Computed values

At the DFT-r2SCAN level, CaCu3Mn2Ru2O12 in Pn-3 (wavelength: 633, thickness: 10) shows a colour coordinate b* of 3, a CIE 1976 a,b chroma of 4, a solar absorptance α_s (flat surface) of 67 %, a visible light transmission (VLT) at 10 nm film thickness of 51 %, a width of the spectral range with hyperbolic behavior of 0.00 eV and a polarised reflectance contrast ΔR at 633 nm of 0 points.
According to DFT-PBEsol, SrLa3Te4 in Cmmm (wavelength: 633, thickness: 10) has a colour coordinate b* of -12, a CIE 1976 a,b chroma of 13, a solar absorptance α_s (flat surface) of 61 %, a visible light transmission (VLT) at 10 nm film thickness of 75 %, a width of the spectral range with hyperbolic behavior of 0.00 eV and a polarised reflectance contrast ΔR at 633 nm of 1 points.